4H-SiC, Sb on the C site (Sb_C), 4H phase, 1×10²⁰ cm⁻³ defects on C h sites, charge state +1, without free-carrier scattering, orientationally averaged by r2SCAN + T-matrix and Boltzmann transport (remark: this method missed its lab check on dopants that give free carriers; the defect's scattering is probably a little low) -> lattice thermal conductivity at 200 K 216 W/(m K), lattice thermal conductivity at 400 K 114 W/(m K), lattice thermal conductivity at 600 K 81.2 W/(m K)